Calculated properties

Q: What does r2SCAN+rVV10 give for Si3Te4 in R-3m (on the lattice of Ge3Te4)?
A: The calculated band gap Eg is 0.00 eV.

Q: What does GGA-PBEsol give for SrAlSn in P-6m2 (remark: without LO-TO splitting)?
A: The ω_max(Γ) is 321 cm⁻¹.

Task: estimate the r²SCAN result for Li2HgBr4 in I-42m (at 1.5 GPa).
Answer: V/N 26.8 Å³/atom

Task: estimate the MS-PBEl result for InBSb2 in R3m.
Answer: density of electronic states g(E) within roughly 0.2 eV on either side of the Fermi level 0.313 states/eV per atom